Calculated properties

crystal; symmetry; case; theory; remark; result
boron arsenide; F-43m, #216; in biaxial tension in (111), equal strains in the plane, free along its normal; DFT (PBEsol); -; "mean in-plane true stress σ∥ (biaxial ε = 0.8%) 2.87 GPa; mean in-plane true stress σ∥ (biaxial ε = 2%) 6.78 GPa; mean in-plane true stress σ∥ (biaxial ε = 4%) 12.4 GPa; mean in-plane true stress σ∥ (biaxial ε = 6%) 16.9 GPa; mean in-plane true stress σ∥ (biaxial ε = 8%) 20.5 GPa; mean in-plane true stress σ∥ (biaxial ε = 10%) 23.2 GPa"
niobium trialuminide; I4/mmm, #139; D022 structure, in biaxial tension in (100), equal strains in the plane, free along its normal; r2SCAN meta-GGA; past the first instability in r2SCAN; "mean in-plane true stress σ∥ (biaxial ε = 10%) 17.3 GPa; mean in-plane true stress σ∥ (biaxial ε = 11%) 17.8 GPa; mean in-plane true stress σ∥ (biaxial ε = 12%) 17.5 GPa; mean in-plane true stress σ∥ (biaxial ε = 14%) 5.95 GPa"
lithium tantalate; R3c, #161; LiNbO3-type structure, in biaxial tension in (11-20), equal strains in the plane, free along its normal; DFT (PBEsol); -; "mean in-plane true stress σ∥ (biaxial ε = 0.8%) 2.29 GPa; mean in-plane true stress σ∥ (biaxial ε = 2%) 5.41 GPa; mean in-plane true stress σ∥ (biaxial ε = 4%) 9.61 GPa; mean in-plane true stress σ∥ (biaxial ε = 6%) 12.4 GPa"
Co; P63/mmc; in biaxial tension in (0001), equal strains in the plane, free along its normal; DFT (PBEsol); -; "mean in-plane true stress σ∥ (biaxial ε = 0.8%) 4.05 GPa; mean in-plane true stress σ∥ (biaxial ε = 2%) 9.46 GPa; mean in-plane true stress σ∥ (biaxial ε = 4%) 16.8 GPa; mean in-plane true stress σ∥ (biaxial ε = 6%) 22.2 GPa; mean in-plane true stress σ∥ (biaxial ε = 8%) 25.7 GPa; mean in-plane true stress σ∥ (biaxial ε = 10%) 27.5 GPa"